[DFT-r2SCAN] Sc17TiB36 (11-23) [#166]: γ_surf = 2.8 J/m²
[DFT-r2SCAN] tungsten aluminum boride (010) [#63]: WF = 3.4 eV
[DFT-HSE06] BiAl(BO3)2 [#148]: theoretical E_g (direct) = 5.79 eV, bandgap calculated with spin–orbit coupling (SOC) = 4.46 eV
[DFT-r2SCAN] La3AsS6 [Cmc21]: shear modulus μ = 19 GPa, E = 49 GPa
[DFT-r2SCAN] Hf4Co2Cd5 [#10]: net magnetic moment μ = 0.0 Bohr magnetons per atom
[DFT-r2SCAN] Ca3Ir2O9 [#167]: mean atomic volume = 12 Å³ per atom
[HSEsol] YIn31Se32S16 [Cm]: net magnetic moment μ = 0.0 Bohr magnetons per atom
[r2SCANh] Ag40TiSi7O32 [Cm]: mean atomic volume = 14 Å³ per atom
[DFT-HSE06] MgHg3S4 [#215]: theoretical E_g (direct) = 1.37 eV, bandgap calculated with spin–orbit coupling (SOC) = 1.36 eV
[r2SCAN+rVV10] Nd2PdTe3 [#62]: E_f = -1.5 eV per atom
[DFT-r2SCAN] V2SiO5 [#2], neutral vacant oxygen site: vacancy-induced change in total magnetic moment = 0.00 μB
[r2SCAN+rVV10] BaCaCl4 [#13]: mass density = 2.97 g/cc, energy above the convex hull of competing phases = 28 meV atom⁻¹, cohesive energy per atom = 4.51 eV per atom
[DFT-HSE06] As2TeSe2 [R-3m]: theoretical energy band gap = 0.5 eV [measured: As2TeSe2 (amorphous): optical gap = 1.01 eV (optical absorption edge)]
[DFT-r2SCAN] Nb12Ga3Ge [Pmmm]: mean atomic volume = 17 Å³ per atom
[r2SCAN for the defects, against the other code's G0W0 band edges] pyrochlore cadmium pyrotantalate: p-type Fermi-level pinning energy relative to the G₀W₀ valence band maximum = 1.96 eV, n-type dopability limit E_C − E_F (E_C from one-shot GW) = -0.48 eV
[DFT-r2SCAN] CoTiO3 [R-3]: shear modulus μ = 75 GPa, E = 201 GPa
[r2SCANh] CrGe15Te8Se8 [#1]: E_f = -0.1 eV per atom
[DFT-r2SCAN] RbNa2SbSe4 (301) [#121] (remark: perhaps lowered by a distortion): γ_surf = 0.3 J/m²
[r2SCAN+rVV10] ScHfSb [#139]: shear modulus μ = 47 GPa, E = 121 GPa
[DFT-r2SCAN] HfVIr [#63]: E_f = -0.8 eV per atom
[DFT-r2SCAN] Ba7MgW8O32 (1-11) [#1]: γ_surf = 0.5 J/m²
[DFT-r2SCAN] monoclinic vanadium sesquioxide: net magnetic moment μ = 0.0 Bohr magnetons per atom
[r2SCAN, for its lowest face] TiW7 [#123]: γ_s = 3.38 J/m², work function Φ = 4.80 eV
[r2SCAN+U] GeV3O9 [Cc]: mass density = 3.24 g/cc, energy above the convex hull of competing phases = 56 meV atom⁻¹